Computed values

When OSSc2 [R-3m, No. 166] is calculated with r²SCAN-L, the electronic density of states near the Fermi level (within about 0.2 eV) is 0.217 states/eV per atom and the average Fermi velocity is 2.552 10⁵ m/s.
When CCoN2 [P63/mmc, No. 194] (-3% equibiaxial strain in (0001), other strain components zero) is calculated with rMS-RPBEl, the electronic density of states near the Fermi level (within about 0.2 eV) is 0.321 states/eV per atom, the total energy per atom referenced to zero strain is 15.76 meV atom⁻¹ and the mean in-plane stress σ_∥ (positive = tensile) is -9.210 GPa.
We ran LDA on intermetallic PtIn [P63/mmc, No. 194] and found that its electronic density of states near the Fermi level (within about 0.2 eV) is 0.319 states/eV per atom and its average Fermi velocity is 8.978 10⁵ m/s.
We ran LDA on intermetallic CoPt2Al4 [R-3m, No. 166] (+1.2% (0001) biaxial strain) and found that its electronic density of states near the Fermi level (within about 0.2 eV) is 0.198 states/eV per atom.
We ran SCAN+rVV10 on Ge2InSb [I-42d, No. 122] and found that its electronic density of states near the Fermi level (within about 0.2 eV) is 0.043 states/eV per atom.
When Ag2SeTe2 [C2/m, No. 12] (shear strain of +1.2% between the [100] and [010] directions) is calculated with r²SCAN, the electronic density of states near the Fermi level (within about 0.2 eV) is 0.535 states/eV per atom, the total energy per atom referenced to zero strain is 0.040 meV atom⁻¹ and the shearing stress is 0.051 GPa.
When epsilon-Fe (-1.5% (11-20) biaxial strain) is calculated with r²SCAN-L, the electronic density of states near the Fermi level (within about 0.2 eV) is 1.211 states/eV per atom, the average Fermi velocity is 3.679 10⁵ m/s, the total energy per atom referenced to zero strain is 10.04 meV atom⁻¹ and the mean in-plane stress σ_∥ (positive = tensile) is -9.960 GPa.
We ran HISS on intermetallic Rh3AgGa2 [P2/m, No. 10] and found that its electronic density of states near the Fermi level (within about 0.2 eV) is 0.317 states/eV per atom.